Computed values

Crystal, System, Theory, Remark, Result
monoclinic HfO2(010) between TiN(001) electrodes, added N atom (bonded to 1 Ti at 1.90 Å and 2 Hf at 1.95 to 2.14 Å; 2.1 Å into the monoclinic HfO2(010) from the electrode's outer plane) at N on O's site (2.1 Å into the monoclinic HfO2(010) from the electrode's outer plane) in a stack, LAK ΔSCF on r2SCAN geometries, "atoms' shifts narrowly missed their lab check; one small model of the interface; the stack has a lower, rebuilt form; includes a wider rearrangement of the stack; atoms move off their sites", "N 1s binding energy relative to the Fermi level, calibrated to one measured line 395.76 eV; N 1s core-level shift relative to the mean binding energy inside the defect-free electrode -1.21 eV"
α-cristobalite SiO2(101) slab terminated by 2.4 Me3SiO and 2.4 OH groups per nm² of surface, "N atom (in F2N; bonded to 2 F, and to C of the surface) of reacted NF3 (split into CH3F2N (with CH3 from the slab, with no bond to the surface) and F (on Si)), coverage = 0.61/nm2", PBEsol ΔSCF on r2SCAN+rVV10 geometries, "its lab check passed, but had no case like this; one of several forms of this termination; other products may be lower; less sure, as electrons probably drifted into a level that the hole pulls down", N 1s core-electron binding energy (CEBE) from the adsorbate-free substrate's vacuum level on a scale anchored to one measured line 408.78 eV
(0001) face of beta-Si3N4 bearing 6.0 NH2 and 6.0 NH species per square nanometre, "surface N atom (bonded to 2 Si, and to Al of the adsorbate; 1.4 Å below the adsorbate-free surface's top heavy atom) beside the adsorbed product of the step N-AlEt2* + NH3 → N-AlEt(NH2)* + C2H6 (earlier: AlEt3 monomer binds at N-H and loses Et as C2H6), coverage = 0.67/nm2", PBEsol ΔSCF on r2SCAN+rVV10 geometries, "its lab check passed, but had no case like this; the product may have lower forms", N 1s core-electron binding energy (CEBE) from the adsorbate-free substrate's vacuum level on a scale anchored to one measured line 400.09 eV; XPS chemical shift of N 1s from the substrate component -0.46 eV
clean α-Al2O3(0001), "N atom (bonded to 2 C and Si, and to Al of the surface; one of 2 alike) of intact adsorbed SiMe2(NMe2)2, coverage = 0.73/nm2", r2SCAN ΔSCF on r2SCAN+rVV10 geometries, "its lab check passed, but had no case like this; at best metastable, as a reacted form is lower", N 1s core-electron binding energy (CEBE) from the adsorbate-free substrate's vacuum level on a scale anchored to one measured line 405.28 eV
bare C54-TiSi2(001), "N atom (bonded to 3 Si) of intact adsorbed trisilylamine, coverage 0.64 per nm²", r2SCAN ΔSCF on r2SCAN+rVV10 geometries, "its lab check passed, but had no case like this; the thin slab distorts; the surface is metastable, as it has a lower form; at best metastable, as a reacted form is lower; a bond of the surface opens", "N 1s binding energy (referenced to the Fermi level, calibrated to one measured line) 397.94 eV"
(110) surface of molybdenum with a 2×1 superstructure of oxygen in threefold hollows at half-monolayer coverage, "N atom (in C9H17HfN2; bonded to 2 C and Hf, and to Mo of the surface) of reacted HfCp(NMe2)3 (split into C9H17HfN2 (on Mo and O) and C2H6N (on Mo)), coverage = 0.89/nm2", PBEsol ΔSCF on r2SCAN+rVV10 geometries, "its lab check passed, but had no case like this; other products may be lower", "N 1s binding energy (referenced to the Fermi level, calibrated to one measured line) 398.37 eV"
bare TiN(100), "surface N atom (bonded to 5 Ti, and to Si of the adsorbate; 0.3 Å above the adsorbate-free surface's top heavy atom) beside intact adsorbed Si2Cl6, coverage 0.86 per nm²", PBEsol ΔSCF on r2SCAN+rVV10 geometries, "its lab check passed, but had no case like this; partly dissociated, with a bond stretched by over 18%", "N 1s binding energy (referenced to the Fermi level, calibrated to one measured line) 397.48 eV; XPS chemical shift of N 1s from the substrate component 0.05 eV"
pristine Ru(0001), "N atom (bonded to 2 C and Si) of intact adsorbed SiH3(NiPr2), coverage = 0.99/nm2", RPBE ΔSCF on r2SCAN+rVV10 geometries, "its lab check passed, but had no case like this; at best metastable, as a reacted form is lower", "N 1s binding energy (referenced to the Fermi level, calibrated to one measured line) 398.23 eV"